Simulation summary

1. Li2PbO3 (space group C2/c): HSE06+D3 E_form -1.53 eV per atom
2. LaCa₂Ba₃Si₃ (space group Pmmn): GGA-PBE E_form -0.41 eV per atom